BEEF-vdW on rev-vdW-DF2 geometries gives an ordered monolayer of the amine C12H27N (R-NH2 → RNH2*, R = dodecyl) on bare Ni(111) surface (5.5 molecules/nm², 2 per cell) (remark: not checked against measurements; uncertain by about 0.2 μB) a change in the ferromagnetic slab's spin moment on coating of -0.2 μB per molecule.
r2SCAN+rVV10 on rev-vdW-DF2 geometries gives an ordered monolayer of the phosphonic acid C6H6F9O3P (R-PO(OH)2 → RPO3H* + ½ H2, R = 1H,1H,2H,2H-perfluorohexyl) on bare Co(0001) surface (2.72 molecules/nm², 1 per cell) (remark: not checked against measurements; uncertain by about 0.2 μB) a change in the ferromagnetic slab's spin moment on coating of 0.7 μB per molecule.